DFT results

Within transition-state theory on r²SCAN+rVV10, the reaction MoO2Br2 → MoO2Br* + Br* at a full inhibitor layer of acetylacetone (enol) (bound by Hacac → C5H7O2* + ½ H2; 3.4 per nm²) on bare TiN(100) (1.78 nm² cell, gas at 10 Pa) (remark: not checked against measurements; from a constrained structure, not a true saddle; its electronic state is in doubt; the adsorbed precursor is ionized, so this holds only at about one per cell; with estimated vibrations) is found to have a Arrhenius activation energy of the reaction from the adsorbed state (400 °C) of 0.88 eV, a log10 of the prefactor of the reaction from the adsorbed state in s⁻¹ (400 °C) of 11.1, a log10 of the rate constant of the reaction from the adsorbed state in s⁻¹ (400 °C) of 4.5 and a log10 of the forward rate per site in s⁻¹, ignoring the reverse reaction (400 °C) of -0.8.
Within r²SCAN+rVV10, partially I-substituted Si(100)-(2×1):H (one H per dimer atom, 0.8 H nm⁻² exchanged for I) (cell area 1.18 nm²) (remark: from a provisional projection) is found to have a mean ICOHP of the intact back bonds to Si before the modification (surface Si bonded to 1 I of the added atoms) of -5.35 eV and a mean ICOHP of the intact back bonds to Si after the modification (surface Si bonded to 1 I of the added atoms) of -5.32 eV.
One CH4 molecule in PSG with a cation fraction P/(P + Si) of 1/9 (model Si32P4O74) (energetically preferred site in one glass model, centered 2.99 Å from the nearest atom of the unperturbed network, closest approach H–O at 2.53 Å) was studied in PBE0-D3(BJ) on r²SCAN+rVV10 geometries (remark: not checked against measurements; the glass is a bond-switching model), where its solution energy (from the free gas, negative if bound) equals -0.28 eV.
Within LAK ΔSCF on r²SCAN geometries, a Zn atom (neighbours O at 1.87, 1.92, 2.02 and 2.05 Å; nearest metal In at 2.92 Å) in amorphous phase of In-Ga-Zn-O with 3:1:2 cation stoichiometry (defect-free quenched configuration #6) (remark: not checked against measurements; a learned potential made the glass) is found to have a core-level Zn 2p binding-energy shift (relative to its element's mean in the defect-free film) of 0.29 eV.
MoO2Cl2 adsorbed on a full inhibitor layer of benzotriazole (bound by benzotriazole → C6H5N3*; 2.0 per nm²), less one molecule per cell, on bare Mo(110) surface (supercell area of 1.54 nm²) was studied in r²SCAN+rVV10, where its shortest distance from the molecule's O to the surface's Mo equals 2.10 Å, its shortest distance from the molecule's Mo to the surface's Mo equals 2.63 Å, its height of the precursor's Mo above the undisturbed layer's top heavy atom equals -0.2 Å and its net Bader charge of the adsorbed molecule equals -1.85 e.
A Zn atom (bonded to 4 O at 1.91 to 2.13 Å) in non-crystalline InGaZnO4 (defect-free quenched configuration #4) was studied in HSE06 on r²SCAN geometries (remark: such values missed their lab check; a learned potential made the glass), where its quadrupole coupling C_Q of ⁶⁷Zn equals -23.9 MHz.
Within detailed balance with unit sticking on optB88-vdW//rev-vdW-DF2, Ni(Me-amd)2 adsorbed on Ni(111) (Me-amd: N,N'-dimethylacetamidinate) (remark: the same calculation in rev-vdW-DF2 missed its lab check on binding energies) is found to have a log10 of the desorption rate constant in s⁻¹ (200 °C) of -11.2, a log10 of the desorption rate constant in s⁻¹ (300 °C) of -5.0 and a log10 of the desorption rate constant in s⁻¹ (400 °C) of -0.7.
A pair made of a substitutional B impurity at the Si site and H at an interstitial site (B_Si–H_i) in 4H-SiC (4H polytype, charge -1, spin 1/2, on the hexagonal site of Si, about C3v symmetry, nucleus: C with 1 H at 1.09 Å and 3 Si at 1.85 Å, 2.8 Å from the atom with the most spin) was studied in PBEsol on HSE06 geometries, where its isotropic ¹³C hyperfine coupling a equals 23.0 MHz, its axial ¹³C hyperfine coupling b (A∥ = a + 2b) equals 2.79 MHz and its net spin on the atom (in its Voronoi cell) equals 0.022 electrons.
An O atom (bonded to 2 In and 1 Zn; 2.67 Å from the defect) at interstitial H (charge -1; as H on metal; nearest metals In at 1.8 Å, Zn at 2.2 Å, Zn at 2.5 Å, Zn at 3.2 Å and In at 3.3 Å) in amorphous phase of In-Ga-Zn-O with 5:1:6 cation stoichiometry was studied in LAK on r²SCAN geometries (remark: such values missed their lab check; a learned potential made the glass; usually not the lowest form at this charge), where its quadrupole coupling C_Q of ¹⁷O equals 4.08 MHz.
hydrogen at an interstitial site near the junction of orthorhombic-phase Hf0.5Zr0.5O2(100) and amorphous SiO2 (4.1 Å into the orthorhombic Hf0.5Zr0.5O2 from interface 1, bonded to 1 O at charge +1, bonded to 1 Hf + 1 Zr at charge -1) was studied in r²SCAN (remark: one site in one model; a metastable level in HSE06; the H stays a proton, with its electrons on the stack's own atoms; the same calculation in HSE06 missed its lab check), where its transition level above valence band of orthorhombic Hf0.5Zr0.5O2 (+1/0) equals 4.33 eV and its transition level above valence band of orthorhombic Hf0.5Zr0.5O2 (0/-1) equals 1.80 eV.
hexagonal 2H-WSe2 (P63/mmc) with W sites 3.12% occupied by Ta (5.0×10²⁰ dopants/cm³) (bulk layered compound, periodic impurities in the neutral charge state, lattice vectors from r2SCAN+rVV10 before doping, SOC off) was studied in r²SCAN on r²SCAN+rVV10 geometries (remark: the same calculation in HSE06 missed its lab check), where its optical effective mass (undoped host with as many holes in rigid bands) equals 0.885 m_e and its unscreened plasma energy (undoped host with as many holes in rigid bands) equals 0.886 eV.
a surplus Al atom in BPSG with three B and two P atoms per 14 Si atoms (q = 0, mean over supercells) was studied in DD-PBE0 on r²SCAN geometries (remark: not checked against measurements; the glass is a bond-switching model; charge or spin leaves the guest in some cells; a saddle is unconfirmed; a lower path may be missing), where its barrier to migrate 10 Å from its lowest site equals 5.36 eV.
the gas-phase ion-pair formation e⁻ + SiCl(NCO) → Si(NCO)⁺ + Cl⁻ + e⁻ was studied in B2GP-PLYP-D3(BJ)//ωB97X-D3(BJ) (remark: not checked against measurements), where its thermochemical threshold energy at 0 K equals 7.75 eV.
Within r²SCAN+rVV10//rev-vdW-DF2, CH3NHCH adsorbed on Al/Co-terminated CoAl(110) (remark: the same calculation in rev-vdW-DF2 missed its lab check; some starts fell apart, so it may be short-lived; the slab's lower magnetic state isn't used) is found to have a formation energy (against CH4(g), NH3(g) and H2(g)) of 1.63 eV.
Within r²SCAN, heavily Zr-doped In2O3 (Ia-3) with 3.12% substitution on the In sublattice (9.5×10²⁰ cm⁻³) (dopants: neutral and periodic, site neighbors: 6 O, lattice: undoped r2SCAN, site symmetry: 2, SOC: off) (remark: not checked against measurements; another form is close in energy, and other methods may prefer it) is found to have a number of free electrons per dopant of 1.
Within r²SCAN, an O atom (bonded to 3 In; 3.48 Å from the defect) at an O vacancy (charge 0; the missing O was bonded to 2 In and 1 Ga; nearest metals Ga at 1.6 Å, In at 2.2 Å, In at 2.6 Å, Ga at 3.0 Å and In at 3.6 Å) in amorphous In-Ga oxide (In:Ga = 3:1) (remark: not checked against measurements; a learned potential made the glass; with the core hole its sign may differ) is found to have an initial-state O 1s binding-energy shift (relative to its element's mean in the defect-free film) of 0.16 eV and an initial-state O 1s binding-energy shift (relative to the same atom without the defect) of 0.16 eV.
The reaction Ru(chd)(CO)3 → Ru(chd)(CO)2* + CO (Ru(chd)(CO)3 = tricarbonyl(1,3-cyclohexadiene)ruthenium) at a full inhibitor layer of bis(dimethylamino)dimethylsilane (bound by SiMe2(NMe2)2 + H* → SiC4H12N* + C2H7N; 2.1 per nm²), less one molecule per cell, on a-SiO2 slab with 4.1 surface OH per nm² (supercell area of 1.45 nm²) was studied in optB88-vdW//r²SCAN+rVV10 (remark: not checked against measurements; one patch of a glass that a learned potential made; the reference layer relaxed to a lower form; the slab has a lower form), where its transition-state energy (relative to the separated reactants) equals 0.58 eV, its activation barrier (from the adsorbed state) equals 1.52 eV, its shift of the transition-state energy by the inhibitor (inhibited less uninhibited surface, each at its best site) equals 0.00 eV, its reaction energy (from the separated reactants to the adsorbed products) equals 0.35 eV and its reaction energy (from the separated reactants to the separated products) equals 0.67 eV.
Within r²SCAN+rVV10//rev-vdW-DF2, CH2C(CH)O adsorbed on Ir(111) (remark: the same calculation in rev-vdW-DF2 missed its lab check) is found to have a formation energy (against CH4(g), H2O(g) and H2(g)) of 3.51 eV.
the Tc + Pd system (two neutral atoms in free space) (lowest-lying electronic state obtained) was studied in scalar-relativistic r²SCAN, where its highest occupied orbital energy (2.2 Å apart) equals -4.73 eV.
Within transition-state theory on rev-vdW-DF2//r²SCAN+rVV10, the reaction MoO2Cl2 → MoO2Cl* + Cl* (dissociative adsorption) on (101)-oriented anatase TiO2 with a clean surface (surface supercell of 1.16 nm²) (remark: r2SCAN+rVV10 missed its lab check on barriers; a lower path may exist) is found to have a log10 of the rate constant of crossing the barrier in s⁻¹ (from the adsorbed state, 100 °C) of 10.5, a log10 of the rate constant of crossing the barrier in s⁻¹ (from the adsorbed state, 200 °C) of 10.9, a log10 of the rate constant of crossing the barrier in s⁻¹ (from the adsorbed state, 300 °C) of 11.2 and a log10 of the rate constant of crossing the barrier in s⁻¹ (from the adsorbed state, 400 °C) of 11.4.
Within PBEsol, Si:HfO2, monoclinic P21/c, with Si on 3.12% of cation sites and uncompensated V_O on 3.12% of O sites (zero stress, one Hf31SiO62 special quasirandom structure (SQS)) (remark: not checked against measurements) is found to have a mean static permittivity (at fixed strain) of 19.0, a mean optical permittivity of 5.30, a lowest principal static permittivity (at fixed strain) of 15.2, a middle principal static permittivity (at fixed strain) of 18.9 and a highest principal static permittivity (at fixed strain) of 23.0.
Within PBEsol ΔSCF on r²SCAN geometries, a pair made of a substitutional Al impurity at the Zr site and H at an interstitial site (Al_Zr–H_i) in HfZrO4 (space group Pc, no. 7) (polar orthorhombic phase, Hf and Zr in alternate (001) planes, charge -2, atom: Hf with 1 H at 1.99 Å and 7 O at 2.03 to 2.36 Å, 2.0 Å from the defect) (remark: such values missed their lab check, which had only other elements; the frozen core may make Hf's shifts 10 to 20% too large) is found to have a core-level Hf 4f binding-energy shift (relative to the perfect crystal) of -0.48 eV.
The reaction Zn* + 2 HCl(g) + 2 NMe3(g) → Zn vacancy holding 2 H + ZnCl2(NMe3)2(g) at a top Zn atom (originally bonded to 3 O) on clean (10-10) facet of wurtzite-structure ZnO (cell area 1.34 nm²) was studied in RPBE//r²SCAN+rVV10 (remark: not checked against measurements), where its overall reaction energy per atom removed equals -2.54 eV.
polar orthorhombic (Pca21) Hf0.5Zr0.5O2 with Y on 6.25% of the cation sites and Ta on 6.25% of the cation sites ((001)-oriented film, ε = -2% (biaxial), one Hf14Zr14Y2Ta2O64 special quasirandom structure, monodomain, x1 along the long cell axis, x3 along P referenced to fluorite) was studied in r²SCAN+rVV10 (remark: not checked against measurements), where its elastic constant C44 equals 94 GPa, its elastic constant C55 equals 103 GPa and its elastic constant C66 equals 150 GPa.